Calculations on Al1 In2 N4 Sc1 (11-20) (No. 160) (6.3 Å thick film) with HSE06 yield an ionization energy of 4.94 eV.
Calculations on the (100) surface of Cd5S4Se (I-4) (13.9 Å film) with HISS+SOC yield an ionization energy of 6.77 eV.
Calculations on Ag1 Rb2 S4 Ta1 (010) (No. 70) (16.9 Å thick film) with HSEsol yield an ionization energy of 5.49 eV.
Calculations on Al2 Ga1 N3 (10-10) (No. 157) (9.4 Å thick film) with PBEsol yield an ionization energy of 5.92 eV.
With r2SCAN, we obtain for Mg5 S1 Te4 (100) (No. 119) (6.7 Å thick film) (remark: doubtful: the cells may differ in a second way, such as a distortion that only some of them made, so their differences needn't come from the stated change) an ionization energy of 5.74 eV.
With PBEsol+D3(BJ), we obtain for Bi2 Mg1 O6 (001) (No. 136) (19.6 Å thick film) an ionization energy of 6.60 eV.
Calculations on Ag1 Ba1 In1 P2 (110) (No. 12) (8.1 Å thick film) with MS-B86bl yield an ionization energy of 3.25 eV.
Calculations on Eu1 Rb1 S2 (11-20) (No. 166) (8.3 Å thick film) with PBEsol yield an ionization energy of 4.16 eV.